Calculated properties

Crystal	Space group	Theory	Result
NiPtZn3	C2/c, no. 15	r2SCAN meta-GGA	unscreened free-electron (Drude) plasma energy 6.32 eV; unscreened plasma energy (minimum over polarisation directions) 5.51 eV; energy of the lowest plasmon mode 14.86 eV; −Re(ε)/Im(ε) at a wavelength of 633 nm 0.30; total solar absorptance of an opaque surface 34 %; visible light transmission (VLT) through a 10 nm film 26 %
Pt2AgZn	R-3m	r2SCAN meta-GGA	unscreened free-electron (Drude) plasma energy 7.31 eV; unscreened plasma energy (minimum over polarisation directions) 7.02 eV; −Re(ε)/Im(ε) at a wavelength of 633 nm 0.54; total solar absorptance of an opaque surface 32 %; visible light transmission (VLT) through a 10 nm film 34 %; width of the photon-energy range with hyperbolic dispersion 0.00 eV
FePt4	R-3m, no. 166	r2SCAN meta-GGA	unscreened free-electron (Drude) plasma energy 7.04 eV; unscreened plasma energy (minimum over polarisation directions) 4.91 eV; −Re(ε)/Im(ε) at a wavelength of 633 nm 0.81; total solar absorptance of an opaque surface 25 %; visible light transmission (VLT) through a 10 nm film 19 %; width of the photon-energy range with hyperbolic dispersion 0.00 eV
SrCa2Pd2	P4/mbm, no. 127	r2SCAN meta-GGA	unscreened free-electron (Drude) plasma energy 2.36 eV; unscreened plasma energy (minimum over polarisation directions) 2.06 eV; energy of the lowest plasmon mode 7.20 eV; −Re(ε)/Im(ε) at a wavelength of 633 nm 0.61; total solar absorptance of an opaque surface 41 %; visible light transmission (VLT) through a 10 nm film 40 %
SrPdCuSb2	P4/nmm, no. 129	r2SCAN meta-GGA	unscreened free-electron (Drude) plasma energy 3.99 eV; unscreened plasma energy (minimum over polarisation directions) 2.84 eV; energy of the lowest plasmon mode 13.38 eV; −Re(ε)/Im(ε) at a wavelength of 633 nm 0.00; total solar absorptance of an opaque surface 47 %; visible light transmission (VLT) through a 10 nm film 58 %
Zr3Mn2Pd	P4/mmm, no. 123	r2SCAN meta-GGA	unscreened free-electron (Drude) plasma energy 4.90 eV; unscreened plasma energy (minimum over polarisation directions) 4.65 eV; energy of the lowest plasmon mode 14.72 eV; −Re(ε)/Im(ε) at a wavelength of 633 nm 0.17; total solar absorptance of an opaque surface 41 %; visible light transmission (VLT) through a 10 nm film 28 %
Zr2CoAl3	P63/mmc, no. 194	r2SCAN meta-GGA	unscreened free-electron (Drude) plasma energy 2.76 eV; unscreened plasma energy (minimum over polarisation directions) 2.59 eV; energy of the lowest plasmon mode 17.20 eV; total solar absorptance of an opaque surface 44 %; visible light transmission (VLT) through a 10 nm film 21 %; width of the photon-energy range with hyperbolic dispersion 0.00 eV
V3Te4	C2/m, no. 12	r2SCAN meta-GGA	unscreened free-electron (Drude) plasma energy 1.71 eV; unscreened plasma energy (minimum over polarisation directions) 1.39 eV; energy of the lowest plasmon mode 17.97 eV; total solar absorptance of an opaque surface 64 %; visible light transmission (VLT) through a 10 nm film 42 %; width of the photon-energy range with hyperbolic dispersion 0.00 eV
ScMo2Al	P4mm, no. 99	r2SCAN meta-GGA	unscreened free-electron (Drude) plasma energy 3.22 eV; unscreened plasma energy (minimum over polarisation directions) 1.98 eV; energy of the lowest plasmon mode 16.93 eV; total solar absorptance of an opaque surface 43 %; visible light transmission (VLT) through a 10 nm film 13 %; width of the photon-energy range with hyperbolic dispersion 0.00 eV
RuRh2IrGa4	R-3m, no. 166	r2SCAN meta-GGA	unscreened free-electron (Drude) plasma energy 5.22 eV; unscreened plasma energy (minimum over polarisation directions) 5.06 eV; energy of the lowest plasmon mode 19.82 eV; total solar absorptance of an opaque surface 47 %; visible light transmission (VLT) through a 10 nm film 26 %; width of the photon-energy range with hyperbolic dispersion 0.00 eV
TaMn3Rh4	P4/mmm, no. 123	r2SCAN meta-GGA	unscreened free-electron (Drude) plasma energy 2.84 eV; unscreened plasma energy (minimum over polarisation directions) 2.13 eV; energy of the lowest plasmon mode 21.64 eV; total solar absorptance of an opaque surface 43 %; visible light transmission (VLT) through a 10 nm film 20 %; width of the photon-energy range with hyperbolic dispersion 0.00 eV
CaLa2Rh4Ga3	P-4m2, no. 115	r2SCAN meta-GGA	unscreened free-electron (Drude) plasma energy 3.01 eV; unscreened plasma energy (minimum over polarisation directions) 2.78 eV; energy of the lowest plasmon mode 12.47 eV; total solar absorptance of an opaque surface 45 %; visible light transmission (VLT) through a 10 nm film 21 %; width of the photon-energy range with hyperbolic dispersion 0.00 eV
BaAgCd2	Cmcm, no. 63	r2SCAN meta-GGA	unscreened free-electron (Drude) plasma energy 3.90 eV; unscreened plasma energy (minimum over polarisation directions) 2.74 eV; energy of the lowest plasmon mode 7.86 eV; −Re(ε)/Im(ε) at a wavelength of 633 nm 0.33; total solar absorptance of an opaque surface 37 %; visible light transmission (VLT) through a 10 nm film 27 %
CsCoOsP2	I-4m2, no. 119	r2SCAN meta-GGA	unscreened free-electron (Drude) plasma energy 2.51 eV; unscreened plasma energy (minimum over polarisation directions) 0.74 eV; energy of the lowest plasmon mode 13.79 eV; total solar absorptance of an opaque surface 62 %; visible light transmission (VLT) through a 10 nm film 28 %; width of the photon-energy range with hyperbolic dispersion 0.16 eV
Ag2CdIn2	C2/m, no. 12	r2SCAN meta-GGA	unscreened free-electron (Drude) plasma energy 6.31 eV; unscreened plasma energy (minimum over polarisation directions) 6.16 eV; energy of the lowest plasmon mode 9.39 eV; −Re(ε)/Im(ε) at a wavelength of 633 nm 0.65; total solar absorptance of an opaque surface 27 %; visible light transmission (VLT) through a 10 nm film 13 %
LiY2Ti2O5S2	Immm, no. 71	r2SCAN meta-GGA	unscreened free-electron (Drude) plasma energy 1.95 eV; unscreened plasma energy (minimum over polarisation directions) 0.27 eV; energy of the lowest plasmon mode 1.19 eV; threshold photon energy ħω_ib for interband absorption 2.99 eV; spectral width of the transmission window above the plasmon 1.80 eV; total solar absorptance of an opaque surface 79 %